Simulation summary

tetragonal Ba2 S1 Sb2 Sc2 (I4/mmm)
functional: r2SCAN+rVV10
electrons per atom (filled shells, Sb 5p): 4.5
band centre from the Fermi level (filled shells, Sb 5p): -2.74 eV
electrons per atom (filled shells, S 3p): 4.8
band centre from the Fermi level (filled shells, S 3p): -5.51 eV

orthorhombic Mg2 Ni3 Si5 (Cmc21)
functional: r2SCAN
electrons per atom (filled shells, Ni 3d): 8.9
band centre from the Fermi level (filled shells, Ni 3d): -2.89 eV
electrons per atom (filled shells, Si 3p): 3.1
band centre from the Fermi level (filled shells, Si 3p): -4.46 eV

Ba7Rh(BO3)6 (R-3)
functional: r2SCAN
electrons per atom (filled shells, Ba 5p): 5.9
band centre from the valence band top (filled shells, Ba 5p): -10.73 eV
electrons per atom (filled shells, Rh 4d): 7.0
band centre from the valence band top (filled shells, Rh 4d): -2.80 eV
electrons per atom (filled shells, B 2p): 1.1
band centre from the valence band top (filled shells, B 2p): -4.19 eV

rhombohedral Br3 In1 Na1 (R3)
functional: r2SCAN+rVV10
electrons per atom (filled shells, In 5s): 1.4
band centre from the valence band top (filled shells, In 5s): -3.50 eV
electrons per atom (filled shells, In 5p): 1.2
electrons per atom (filled shells, Br 4p): 5.5
band centre from the valence band top (filled shells, Br 4p): -2.38 eV

triclinic Fe1 Mo5 W6 (P-1)
functional: r2SCAN
electrons per atom (filled shells, W 5d): 4.9
band centre from the Fermi level (filled shells, W 5d): -3.03 eV
electrons per atom (filled shells, Mo 4d): 5.2
band centre from the Fermi level (filled shells, Mo 4d): -2.95 eV
electrons per atom (filled shells, Fe 3d): 6.5
band centre from the Fermi level (filled shells, Fe 3d): -3.07 eV

Sr2Au3Zn4Al (P-4m2)
functional: r2SCAN
electrons per atom (filled shells, Au 5d): 9.8
band centre from the Fermi level (filled shells, Au 5d): -4.91 eV
electrons per atom (filled shells, Zn 3d): 10
band centre from the Fermi level (filled shells, Zn 3d): -7.52 eV
electrons per atom (filled shells, Al 3p): 3.1
band centre from the Fermi level (filled shells, Al 3p): -2.60 eV

orthorhombic F6 Pb1 Rb1 Sc1 (Imma)
functional: r2SCAN
electrons per atom (filled shells, Rb 4p): 6.0
band centre from the valence band top (filled shells, Rb 4p): -8.16 eV
electrons per atom (filled shells, Pb 6s): 1.9
band centre from the valence band top (filled shells, Pb 6s): -4.64 eV
electrons per atom (filled shells, Pb 6p): 0.6
band centre from the valence band top (filled shells, Pb 6p): -3.33 eV

monoclinic Al2 Sn5 Sr5 (C2/m)
functional: r2SCAN
electrons per atom (filled shells, Al 3p): 2.4
band centre from the Fermi level (filled shells, Al 3p): -2.78 eV
electrons per atom (filled shells, Sn 5s): 1.6
band centre from the Fermi level (filled shells, Sn 5s): -7.06 eV
electrons per atom (filled shells, Sn 5p): 3.5
band centre from the Fermi level (filled shells, Sn 5p): -1.75 eV

Y6AgIn2 (P42/mnm)
functional: r2SCAN
electrons per atom (filled shells, Y 4d): 2.0
band centre from the Fermi level (filled shells, Y 4d): -1.31 eV
electrons per atom (filled shells, Ag 4d): 9.7
band centre from the Fermi level (filled shells, Ag 4d): -5.33 eV
electrons per atom (filled shells, In 5s): 1.2
band centre from the Fermi level (filled shells, In 5s): -5.76 eV

BaAc2BeS5 (I4/mcm)
functional: r2SCAN
electrons per atom (filled shells, Ba 5p): 6.0
band centre from the valence band top (filled shells, Ba 5p): -12.20 eV
electrons per atom (filled shells, Ac 6d): 1.8
electrons per atom (filled shells, Ac 5f): 0.5
band centre from the valence band top (filled shells, Ac 5f): -2.59 eV
electrons per atom (filled shells, S 3p): 4.8

monoclinic Rh1 Ru1 Si2 (Cm)
functional: r2SCAN
electrons per atom (filled shells, Ru 4d): 7.5
band centre from the Fermi level (filled shells, Ru 4d): -2.95 eV
electrons per atom (filled shells, Rh 4d): 8.4
band centre from the Fermi level (filled shells, Rh 4d): -3.52 eV
electrons per atom (filled shells, Si 3p): 2.6
band centre from the Fermi level (filled shells, Si 3p): -4.93 eV

Ba3Al4O9 (P-1)
functional: r2SCAN
electrons per atom (filled shells, Ba 5p): 5.9
band centre from the valence band top (filled shells, Ba 5p): -10.27 eV
electrons per atom (filled shells, Al 3p): 0.7
band centre from the valence band top (filled shells, Al 3p): -2.85 eV
electrons per atom (filled shells, O 2p): 5.3
band centre from the valence band top (filled shells, O 2p): -1.74 eV